[HSE06 ΔSCF on r2SCAN+rVV10 geometries] amorphous HfO2 with 6.7 OH per nm², O atom (bonded to C, and to Hf of the surface; accepting an H bond from O) of intact adsorbed acetylacetone (enol), coverage 0.84 per nm² (remark: its lab check passed, but had no case like this; one small patch, and a learned potential made the glass): O 1s core-level binding energy (CLBE, from the surface's pre-adsorption vacuum level, aligned to one measured peak) = 536.90 eV, ΔBE(O 1s) vs. the substrate peak = 2.56 eV
[rev-vdW-DF2] amorphous SiO2 with 4.1 OH per nm², band of the Si-H stretch of SiH3 bonded to O (the lower in wavenumber of 2 such; one mode per cell) at the reacting site before the step O-H* + O-SiH3* → (O)2SiH2* + H2 (earlier: SiH3(NiPr2) binds at O-H and loses NiPr2 as HNiPr2), 1.5 nm² cell (remark: such values missed their lab check in r2SCAN+rVV10; one small patch, and a learned potential made the glass): wave number (harmonic) = 2147 1/cm
[r2SCAN+rVV10] a vacancy of Hf in free-standing monolayer 1T-HfSe2: lowest-energy charge state for a mid-gap Fermi level = 0.00 e
[HSE06 on r2SCAN+rVV10 geometries] 8-layer stack of BN in Ab Bc Ca Ab Bc Ca Ab Bc stacking, site order: bottom to top, uppercase = anion (remark: not checked against measurements): ΔV (electrostatic potential averaged over atomic sites, layer 2 − layer 1, counted from the bottom) = 133.2 mV, ΔV (electrostatic potential averaged over atomic sites, layer 3 − layer 2, counted from the bottom) = 120.0 mV, ΔV (electrostatic potential averaged over atomic sites, layer 4 − layer 3, counted from the bottom) = 119.9 mV, ΔV (electrostatic potential averaged over atomic sites, layer 5 − layer 4, counted from the bottom) = 119.7 mV, ΔV (electrostatic potential averaged over atomic sites, layer 6 − layer 5, counted from the bottom) = 118.0 mV, ΔV (electrostatic potential averaged over atomic sites, layer 7 − layer 6, counted from the bottom) = 115.9 mV
[RPBE//rev-vdW-DF2] reaction TiCpNCl* → TiCpN* + Cl* on N/Ti-terminated TiN(100): activation energy from the adsorbed reactant = 1.07 eV
[scalar-relativistic ωB97M-V] pair of neutral Ti and Xe atoms in vacuum, different orbitals for different spins, lowest state found (remark: unlike r2SCAN's): 2M_S at R = 0.3 Å = 2, 2M_S at R = 0.35 Å = 2, 2M_S at R = 1.5 Å = 2, 2M_S at R = 1.8 Å = 2, 2M_S at R = 2 Å = 2, 2M_S at R = 2.2 Å = 2
[r2SCAN+rVV10] bare W(110) slab, reaction Hf(NEtMe)4 → C12H31HfN4* + H* (by C-H scission; Hf(NEtMe)4 = tetrakis(ethylmethylamido)hafnium) at a full inhibitor layer of acetic acid (bound by AcOH → C2H3O2* + ½ H2; 7.4 per nm²), less one molecule per cell,, supercell area of 1.48 nm² (remark: an unconfirmed saddle): Bader charge of the reacting W atom at the transition state = 0.34 e, Bader charge of the reacting C atom at the transition state = -0.24 e, Bader charge of the reacting H atom at the transition state = -0.20 e
[r2SCAN+rVV10] free-standing (010) slab of polar orthorhombic (Pca21) Hf0.5Zr0.5O2 with 6 cation layers, -3% in-plane biaxial strain, no adsorbates, polar axis along [001], Hf and Zr on alternating planes (remark: not checked against measurements; the k-mesh can miss a band edge): depth of the bulk conduction band minimum below the mean vacuum level of the two faces = 3.32 eV
[scalar-relativistic PBE0] an isolated pair of neutral Rh and Bi atoms, lowest electronic state found, head-on collision, by centre-of-mass energy (remark: not checked against measurements): distance of closest approach at 300 eV = 1.013 angstrom, distance of closest approach at 1000 eV = 0.758 angstrom, distance of closest approach at 3000 eV = 0.557 angstrom
[transition-state theory on r2SCAN+rVV10] I-Si(100) surface (2×1, 1 I on each dimer atom), etch step (*Si)2(*SiI)SiI + HI(g) → (*Si)(*SiI)SiI2 + *SiH (HI breaking the Si-Si back bond), in-plane cell area of 1.18 nm² (remark: this method missed its lab check on barriers; a lower path may exist; includes the strain of a crowded layer): log10 of the rate of passage through the TS in s⁻¹ per free site from the gas-phase reactant at 1 Torr and 25 °C = -45.0, log10 of the rate of passage through the TS in s⁻¹ per free site from the gas-phase reactant at 1 Torr and 250 °C = -24.7, log10 of the rate of passage through the TS in s⁻¹ per free site from the gas-phase reactant at 1 Torr and 600 °C = -13.7, log10 of the rate constant in s⁻¹ for reaction from the adsorbed state at 25 °C = -38.8, log10 of the rate constant in s⁻¹ for reaction from the adsorbed state at 250 °C = -17.1
[RPBE + dilute-defect thermodynamics with r2SCAN vibrations] CaSi2 (space group R-3m), Ca on Si's site, site of multiplicity 6 and symmetry 3m, lowest such form found (remark: not checked against measurements): lg c_d at thermal equilibrium, 400 °C, stoichiometric material, c_d per lattice site = -25.9, base-10 logarithm of the equilibrium number of defects per lattice site at 400 °C in off-stoichiometric material with 0.2 at.% excess calcium = -16.6, base-10 logarithm of the equilibrium number of defects per lattice site at 400 °C in off-stoichiometric material with 0.2 at.% excess silicon = -30.6
[rev-vdW-DF2] CHNH2/β-Mo2N(001) (mixed Mo/N termination): q_Bader(ads) = -0.65 e, ΔΦ (after minus before adsorption) at one adsorbate per 1.08 nm² = -0.43 eV, highest harmonic vibrational frequency of the adsorbate = 3334 1/cm